Simulation summary

When unstrained CoFe (CuZn type, Pm-3m) is measured, the ordered moment is 3 μB (for Fe, ordered state). According to vdW-DF, CoFe in Cmmm (+1% uniaxial strain along [001], other dimensions held) has a DOS near E_F (about ±0.2 eV) of 0.859 states/eV per atom, a ⟨v_F⟩ of 3.588 10⁵ m/s, an electron spin polarization in an energy window around E_F of -66.12 % and a largest single-site spin moment (m_max) of 2.573 Bohr magnetons.
According to r2SCAN, rhombohedral Ti2TaNbN4 in R3m (+0.8% biaxial strain in the (0001) plane) has a DOS near E_F (about ±0.2 eV) of 0.426 states/eV per atom, a strain energy of 1.622 meV atom⁻¹ and a mean biaxial stress (tension positive) of 3.373 GPa.
According to vdW-DF, orthorhombic W2Ag in Cmmm has a DOS near E_F (about ±0.2 eV) of 0.468 states/eV per atom.
At the PBE level, orthorhombic Zr2TiVSi4 in Pmmm (at 5 GPa) shows a DOS near E_F (about ±0.2 eV) of 0.523 states/eV per atom.
According to LDA, cubic Ru3HgC in Pm-3m has a DOS near E_F (about ±0.2 eV) of 1.237 states/eV per atom and a largest single-site spin moment (m_max) of 0.000 Bohr magnetons.
At the PBEsol level, orthorhombic Ta2Ru3Co3 in Pmmm (+2.25% shear strain between [010] and [100]) shows a DOS near E_F (about ±0.2 eV) of 1.106 states/eV per atom.
At the LDA (VWN) level, trigonal MoVSTe3 in P3m1 shows a DOS near E_F (about ±0.2 eV) of 0.583 states/eV per atom, an electron spin polarization in an energy window around E_F of -23.88 % and a largest single-site spin moment (m_max) of 0.381 Bohr magnetons.
According to LAK, monoclinic Mn2AlSb in P21 (on the lattice of Mn2AlAs) has a DOS near E_F (about ±0.2 eV) of 0.449 states/eV per atom, an electron spin polarization in an energy window around E_F of -16.65 % and a largest single-site spin moment (m_max) of 2.690 Bohr magnetons.
According to revTPSS, TaWC2 in Pmm2 has a DOS near E_F (about ±0.2 eV) of 0.608 states/eV per atom and a ⟨v_F⟩ of 3.754 10⁵ m/s.
At the PBE+D3(BJ) level, cubic AgCu2Sn in Fm-3m (+4.5% biaxial strain in the (111) plane) shows a DOS near E_F (about ±0.2 eV) of 0.250 states/eV per atom.
According to PBE, tetragonal ScCoO3 in P4mm (at 3 GPa) has a DOS near E_F (about ±0.2 eV) of 0.430 states/eV per atom, an electron spin polarization in an energy window around E_F of -54.42 % and a largest single-site spin moment (m_max) of 1.427 Bohr magnetons.
According to PBE, orthorhombic ZrHf2NbN4 in Cmmm (-1.2% uniaxial strain along [010]) has a DOS near E_F (about ±0.2 eV) of 0.362 states/eV per atom, a strain energy of 2.907 meV atom⁻¹ and a uniaxial stress (tension positive) of -7.032 GPa.
At the r2SCAN level, rhombohedral TiFe3O6 in R3 shows a DOS near E_F (about ±0.2 eV) of 0.355 states/eV per atom, an electron spin polarization in an energy window around E_F of -30.44 % and a largest single-site spin moment (m_max) of 3.938 Bohr magnetons.
According to r2SCAN, hcp Pd (remark: doubtful) has a DOS near E_F (about ±0.2 eV) of 2.226 states/eV per atom.
According to LDA, rhombohedral Ni4GeSi3 in R3 (+2.4% uniaxial strain along [1-100]) has a DOS near E_F (about ±0.2 eV) of 0.335 states/eV per atom, a strain energy of 2.789 meV atom⁻¹ and a uniaxial stress (tension positive) of 3.245 GPa.
At the PBE level, cubic Ti3Zn in Pm-3m shows a DOS near E_F (about ±0.2 eV) of 1.133 states/eV per atom.
According to r2SCAN, hexagonal TaNbS2Se2 in P-6m2 (on the lattice of TaReS2Se2) has a DOS near E_F (about ±0.2 eV) of 0.818 states/eV per atom.
At the LDA level, hexagonal SnMoSe4 in P-6m2 shows a DOS near E_F (about ±0.2 eV) of 0.321 states/eV per atom.
At the PBE level, orthorhombic Fe6CoPd in Amm2 shows a DOS near E_F (about ±0.2 eV) of 0.760 states/eV per atom, an electron spin polarization in an energy window around E_F of -50.20 % and a largest single-site spin moment (m_max) of 2.708 Bohr magnetons.
At the LDA level, tetragonal CaNiGeH in P4/nmm (-0.5% biaxial strain in the (100) plane) shows a DOS near E_F (about ±0.2 eV) of 0.359 states/eV per atom.
At the PBEsol level, hexagonal Lu2Sc2Si3 in P-6m2 shows a DOS near E_F (about ±0.2 eV) of 0.753 states/eV per atom.
According to RPBE, trigonal Ge3Si2C in P3m1 (+2% biaxial strain in the (11-20) plane) has a DOS near E_F (about ±0.2 eV) of 0.076 states/eV per atom.
According to LDA, tetragonal SnZnSe2 in P4mm has a DOS near E_F (about ±0.2 eV) of 0.296 states/eV per atom and a ⟨v_F⟩ of 4.981 10⁵ m/s.
According to PBEsol, trigonal LaYV2O6 in P-3m1 (spins alternating (0001) planes) (remark: doubtful) has a DOS near E_F (about ±0.2 eV) of 0.406 states/eV per atom.